{"compound": "C15 ZrW₂", "method": "PBEsol+SOC", "critical temperature T_c (Coulomb pseudopotential μ* = 0.10) [K]": 0.00, "critical temperature T_c (Coulomb pseudopotential μ* = 0.16) [K]": 0.00}
{"compound": "V2WO8", "space_group": "Cm", "method": "r2SCAN meta-GGA", "spontaneous polarization [μC/cm2]": 32.1, "switching energy barrier ΔE (upper limit) [meV per atom]": 24.8, "upper limit on the depth of the polar energy well [meV per atom]": 24.8, "upper bound on the ideal switching field [MV/cm]": 15.3, "energy difference ΔE (non-polar reference minus polar structure) [meV per atom]": 24.8}
{"compound": "CrV₃Se₆", "space_group": "P1̄", "method": "r2SCAN meta-GGA", "computed energy gap E_g in the insulating spin channel [eV]": 0.88}
{"compound": "MgNiSi2O6", "space_group": "C2/c", "system": "at 600 K", "method": "r²SCAN+U", "wavenumber below which modes carry 50% of the heat in a polycrystal with 100 nm grains [cm^-1]": 121, "wavenumber below which modes carry 90% of the heat in a polycrystal with 100 nm grains [cm^-1]": 382}
{"compound": "ZrS₃", "space_group": "Cmcm", "method": "HSE06+SOC", "undoped a-axis Seebeck coefficient at 900 K [μV K⁻¹]": -541, "b-axis Seebeck coefficient α_b (undoped, T = 900 K) [μV K⁻¹]": -421, "Seebeck tensor component S_cc at 900 K without doping [μV K⁻¹]": -413}
{"compound": "Ca₂NiSi₃", "space_group": "Fmmm", "method": "r2SCAN meta-GGA", "electron-phonon coupling strength": 0.28, "Σλ_ν/λ for the three lowest phonon branches (ν = 1–3) [%]": 10, "critical temperature for superconductivity [K]": 0.00, "anisotropic superconducting transition temperature [K]": 0.00, "electronic heat capacity coefficient renormalised by electron-phonon coupling [mJ/(K² mol of formula units)]": 6.8, "spin-summed density of states at the Fermi energy [per eV per atom]": 0.38}
{"compound": "MgNb4O10", "space_group": "P1", "method": "r2SCAN meta-GGA", "nearest-neighbour Nb–O distance [Å]": 1.83, "nearest-neighbour Mg–O distance [Å]": 1.98}
{"compound": "LiGaRh₄O₈", "space_group": "F4̄3m", "method": "r2SCAN meta-GGA", "highest electromechanical coupling k² in the thickness-shear mode [%]": 0.0, "maximum effective transverse piezoelectric coefficient e_31,f [C/m2]": 0.05, "maximum energy harvesting figure of merit [GPa]": 0.03}
{"compound": "PuBr3-type DyCl₃", "method": "r²SCAN+rVV10", "vibrational free energy at 50 K [meV per atom]": 31, "vibrational free energy at 100 K [meV per atom]": 27, "vibrational free energy at 200 K [meV per atom]": 9, "vibrational free energy at 298 K [meV per atom]": -21, "vibrational free energy at 600 K [meV per atom]": -155, "vibrational free energy at 1000 K [meV per atom]": -391}
{"compound": "BaBiBO₄", "space_group": "P2₁/m", "method": "r2SCAN meta-GGA", "mean force-constant self-term for Ba [N/m]": 109, "mean force-constant self-term for Bi [N/m]": 245, "mean force-constant self-term for B [N/m]": 422, "mean force-constant self-term for O [N/m]": 227}
{"compound": "Ag₂TiI₆O₁₈", "space_group": "R3̄", "system": "temp. 300 K", "method": "r2SCAN meta-GGA", "third- to second-order force ratio F_3/F_2 in percent at classical thermal displacements": 16, "percent 4-phonon contribution to τ⁻¹ of heat-carrying phonons": 14, "coherences' conductivity κ_C as a percentage of total lattice thermal conductivity": 49}
{"compound": "NaLaNiWO₆", "space_group": "P2₁/m", "method": "r²SCAN+U and HSE06", "remark": "has imaginary modes", "ε_∞": 4.37, "refractive index": 2.09, "birefringence Δn": 0.073, "below-gap reflectance": 0.125, "electronic polarizability volume [Å³ per formula unit]": 15.1, "maximum polar-mode LO frequency ω_LO [cm^-1]": 905}